DFT results

According to r2SCAN+rVV10+SOC, CaIr2In7 [I4/mmm] has an enthalpy of formation of -0.34 eV atom⁻¹. According to PET-OMat-S (machine-learned potential), Zr2Ta2C3 [C2/m] (remark: without LO-TO splitting) has a top zone-centre optical mode of 666 cm^-1. At the r²SCAN level, NbMo2Ge2Si4 [Fmm2] shows a calculated energy gap of 0.00 eV. At the HSE06 level, Co2CuAl4 [I4/mmm] shows a calculated energy gap of 0.00 eV.